layered perovskite O₄RuSr₂ was studied in GGA-PBEsol, where its ρ_calc equals 6.07 g/cm3, its ΔE vs. competing phases equals -26 meV per atom and its D(EF) equals 0.49 per eV per atom. As measured, it has a density of 5.911 g/cm³ (K2NiF4 type).